Simulation summary

a silicon vacancy with 4 added hydrogen atoms near the interface of Si4O5N2 on silicon(001) (at a depth of 1.0 Å in the Si from interface 1) was studied in r²SCAN (remark: one site in one model; the defect moves or rebonds away from this site; not checked against measurements), where its energy required to remove 4 H as free atoms, with the charge staying at +1 equals 10.51 eV.

Within r²SCAN, a Si vacancy with added 4 H near the interface of SiO2 on the polar faces of 4H-SiC (0.7 Å into the 4H-SiC from interface 1, the Si face, (0001), of 4H-SiC against SiO2) (remark: one site in one model; the defect moves or rebonds away from this site; includes a wider rearrangement of the stack; a broken-symmetry spin state; its depth differs with its charge; not checked against measurements) is found to have an energy required to remove 4 H as free atoms, with the charge staying at +2 of 10.10 eV.